* N1 Sn1 Ti2(11-20) surface [P63/mmc], slab thickness = 6.3 Å: HSE03 (remark: doubtful: it includes the strain energy of another functional's geometry) specific surface energy 1.57 J/m2
* SrMoO4 [Cmcm], (100) surface, 7.6 Å film: TASK calculated smallest direct gap 5.330 eV
* Cs4 F3 H1 [Pm-3m], substitutional oxygen impurity at the fluorine site (OF), 1 in every 12 substituted: GGA-PBEsol substitutional energy 3.97 eV
* Fe2 Ge2 Th1(101) surface [I4/mmm], slab thickness = 3.8 Å: r2SCAN meta-GGA (remark: doubtful: the reference from which the result counts may be unsound) specific surface energy 1.28 J/m2
* Al4 Ge2 La1 Ni1(10-10) surface [R-3m], slab thickness = 5.9 Å: HSE06 hybrid DFT mean density of states in a window of roughly ±0.2 eV centred on EF 0.357 states/eV per atom
* Cu2 La1 O4 S2 Sb2 [I4/mmm], neutral missing antimony atom (VSb), vs. pure elements, 44 atoms/cell: HSE06+D3(BJ) (remark: doubtful: it includes the strain energy of another functional's geometry) formation energy E_f 3.75 eV
* Ca4AgCuN2 [Amm2]: r2SCAN+D3(BJ) cell volume per atom 19.2 Å3/atom
* W3VS7Se [P3m1]: r2SCAN+D3(BJ) mean density of states in a window of roughly ±0.4 eV centred on EF 0.119 states/eV per atom, spin polarisation near the Fermi level -44.23 %, largest local magnetic moment (spin contribution) 0.928 Bohr magnetons